Compound & Space group & Case & Functional & Result & expt. \\
\hline
CuSbF$_2$Br$_2$ & P4mm & in the CuSbF$_2$Cl$_2$ lattice & PBE+D3(BJ) & density of states within about 0.2 eV of the Fermi level 0.093 states/eV per atom & - \\
MoWO$_4$ & Cmmm & under 8 GPa pressure & PBEsol & density of states within about 0.2 eV of the Fermi level 0.273 states/eV per atom & - \\
Sn$_4$SiGe$_5$ & Imm2 & - & PBE & density of states within about 0.2 eV of the Fermi level 0.102 states/eV per atom & - \\
CrWNb$_2$N$_2$ & P4mm & - & PBE & density of states within about 0.2 eV of the Fermi level 0.327 states/eV per atom & - \\
TaSiC$_2$ & R3m & - & PBEsol & density of states within about 0.2 eV of the Fermi level 0.385 states/eV per atom; mean Fermi velocity 3.719 10⁵ m/s; Drude plasma energy (mean over directions) 3.835 eV; Drude plasma energy (in the basal plane) 3.804 eV; Drude plasma energy (along c) 3.896 eV; resistivity times mean free path, ρλ (mean over directions) 14.96 10⁻¹⁶ Ω m² & - \\
WTaSSe$_3$ & P3m1 & uniaxially strained by -3% along [11$\bar{2}$0], zero transverse strain & LDA & density of states within about 0.2 eV of the Fermi level 0.455 states/eV per atom & - \\
cubic Laves phase Al$_2$Ca & - & - & PBEsol & density of states within about 0.2 eV of the Fermi level 0.455 states/eV per atom; melting point 1435 K & melting point 1079 °C (C15) \\
SnFeMn & P6$_3$/mmc & - & r2SCAN & density of states within about 0.2 eV of the Fermi level 1.078 states/eV per atom; spin polarisation near the Fermi level -75.21 %; largest spin moment on one atom 3.499 μB & - \\
TlAuAsCl & P3m1 & under 4 GPa pressure & optB88-vdW & density of states within about 0.2 eV of the Fermi level 0.685 states/eV per atom & - \\
Mn$_2$Co$_3$S$_2$ & R$\bar{3}$m & -1.5% biaxial strain parallel to (0001) & PBEsol & density of states within about 0.2 eV of the Fermi level 0.784 states/eV per atom; spin polarisation near the Fermi level 62.84 %; largest spin moment on one atom 3.428 μB; energy relative to the unstrained cell 4.516 meV/atom; mean in-plane stress, positive in tension -4.035 GPa & - \\
ReMoSe$_4$ & P$\bar{6}$m2 & - & r²SCAN+D3(BJ) & density of states within about 0.2 eV of the Fermi level 0.603 states/eV per atom & - \\
NbTiSr$_2$O$_6$ & I4/m & ε_[100] = +1%, uniaxial & r2SCAN & density of states within about 0.2 eV of the Fermi level 0.219 states/eV per atom; energy relative to the unstrained cell 0.854 meV/atom; uniaxial stress, positive in tension 2.389 GPa & - \\